DFT results

- aqueous cleavage of the Si-Si bond of SiH3-SiH3 (a cluster model of silicon) by HF with acetic acid, 3 further explicit waters, etchant at 1 mol/L, its parts already together, direct path with no adduct: ωB97M-V/SMD//B3LYP-D4 (remark: this method missed its lab check) E$_{el}$(reactant complex) − E$_{el}$(separated reactants) -21.6 kJ mol⁻¹, electronic energy of the transition state relative to the separated reactants (Si-F forms, Si-Si breaks and 4 H transfers) 68.2 kJ/mol, ΔE$_{elec}$ of the product complex vs. separated reactants -111.8 kJ mol⁻¹
- Ge–O bond cleavage in GeCl$_2$(OH)-OGeH$_3$ (a cluster model of GeO$_2$) by H$_2$O$_2$ in aqueous solution with the reagent's O–O bond left intact, 3 further explicit waters, etchant at 1 mol/L, associative path: ωB97M-V/SMD//B3LYP-D4 (remark: this method missed its lab check) E$_{el}$(reactant complex) − E$_{el}$(separated reactants) -37.9 kJ mol⁻¹, electronic energy of the first transition structure (Ge–O formation accompanied by H transfer) measured from the reactants at infinite separation -18.8 kJ mol⁻¹, electronic energy change from the separated reactants to the first intermediate (adduct) -28.6 kJ mol⁻¹, electronic energy ΔE of the second TS (transfer of H) measured from the separated reactants -18.1 kJ mol⁻¹, electronic energy change on forming the second intermediate (an adduct) from the isolated reactants -26.0 kJ mol⁻¹, electronic energy of the germanium–oxygen bond cleavage transition state (TS3) referenced to the infinitely separated reactants -8.4 kJ mol⁻¹
- aqueous cleavage of the Si-O bond of Si(OSiH3)2(OH)-OSiH3 (a cluster model of SiO2) by water (helped by acetic acid), 3 further explicit waters, etchant at 1 mol/L, associative path: ωB97M-V/SMD//B3LYP-D4 (remark: this method missed its lab check) E$_{el}$(reactant complex) − E$_{el}$(separated reactants) -52.1 kJ mol⁻¹, electronic energy change from the separated reactants to the first transition state (forming the Si-O bond) -12.9 kJ mol⁻¹, relative electronic energy of the adduct intermediate (separated reactants set to zero) -17.1 kJ mol⁻¹, ΔE$_{el}$(TS2, Si–O cleavage + 2 H transfers) vs. separated reactants 23.1 kJ mol⁻¹, ΔE$_{elec}$ of the product complex vs. separated reactants -38.1 kJ mol⁻¹
- aqueous silicon nitride etch step in which water breaks the Si-N bond of the model cluster Si(NH$_2$)$_3$-NH$_2$ with the help of ethylene diamine, 3 further explicit waters, etchant at 1 mol/L, associative path: ωB97M-V/SMD//B3LYP-D4 (remark: this method missed its lab check) E$_{el}$(reactant complex) − E$_{el}$(separated reactants) -48.4 kJ mol⁻¹, electronic energy of the first transition structure (Si–O formation accompanied by H transfer) measured from the reactants at infinite separation -9.6 kJ mol⁻¹, electronic energy change from the separated reactants to the first intermediate (adduct) -16.7 kJ mol⁻¹, electronic energy ΔE of the second TS (transfer of H) measured from the separated reactants -9.4 kJ mol⁻¹, electronic energy change on forming the second intermediate (an adduct) from the isolated reactants -63.7 kJ mol⁻¹, electronic energy of the silicon–nitrogen bond cleavage transition state (TS3) referenced to the infinitely separated reactants -54.9 kJ mol⁻¹